Na4TlI5 (Immm), Pb substituting for Na (site 1 of 2), 1 in 12 by HSE06 => a-axis lattice constant 4.606 angstrom, lattice parameter b 6.706 angstrom, unit-cell parameter c 24.17 angstrom, average of the 6 shortest interatomic distances from the doping site 3.430 angstrom, relative variation of the volume per atom 1.921 %
hexagonal perovskite Ba₅O₁₅Ta₄ by r²SCAN => a-axis lattice constant 5.805 angstrom, unit-cell parameter c 11.85 angstrom, mass per unit volume 7.922 g/cm³, average distance from each atom to its closest neighbor 2.099 angstrom, average bond length from Ta to its 3 closest atoms 1.903 angstrom [observed: a = 5.79, c = 11.75 Å (Ba5O15Ta4 type)]